Crystal & Symmetry & System & Method & Result \\
\hline
Rb3P7 & R3c, #161 & - & HSE06 & average volume per atom 33 Å^3/atom \\
Co6MgP4 & P-6m2, #187 & - & r2SCAN & maximum magnetic moment on an individual atom 0.49 Bohr magnetons; magnetic polarization J 0.19 T; abs((N_↑ − N_↓)/(N_↑ + N_↓)) at EF 27 %; energy gain of the FM state over the most stable alternative spin configuration 5 meV per magnetic atom \\
InSc2KTe4 & P2/m, #10 & - & r2SCAN+rVV10 & average volume per atom 31 Å^3/atom \\
LaPO & P2_1/m, #11 & - & r2SCAN & B0 77 GPa \\
RhRu2TaTi2 & P-3m1, #164 & spin-unpolarized & PBE & volumetric mass density 10.57 g/cm³; cohesive energy (E_coh) 6.91 eV atom⁻¹; DOS at the Fermi level 1.25 per eV per atom \\
Co2MnScGe2 & Pmn2_1, #31 & - & r2SCAN & average volume per atom 14 Å^3/atom \\
K3NaNi2As4 & Pmmn & - & r2SCAN+rVV10 & volumetric mass density 3.85 g/cm³; decomposition energy ΔEd (compound minus competing phases) -6 meV/atom; cohesive energy (E_coh) 3.12 eV atom⁻¹ \\
BeOs3Hf3Si2 & P-62m, #189 & - & r2SCAN & average volume per atom 15 Å^3/atom \\